Q: What does r²SCAN give for an O atom (bonded to 2 Ga and 1 Zn; 3.01 Å from the defect) at an O vacancy (charge 0; the missing O was bonded to 3 In; nearest metals In at 1.4 Å, In at 2.1 Å, In at 2.2 Å, Ga at 3.1 Å and Zn at 3.3 Å) in amorphous In-Ga-Zn oxide (In:Ga:Zn = 2:3:1) (remark: such values missed their lab check; a learned potential made the glass)?
A: The ¹⁷O quadrupolar coupling constant C_Q is 5.72 MHz and the asymmetry parameter of the nuclear quadrupole interaction is 0.11.